Y₄MnFeZn₂C₂ (space group I4/mmm, tetragonal) was studied in DFT (r2SCAN) (remark: doubtful: the cell and its end members may not have kept one structure), where its ΔH_mix relative to Y₂FeZnC (P4/mmm) and Y₂MnZnC (P4/mmm) equals -3.170 meV per atom.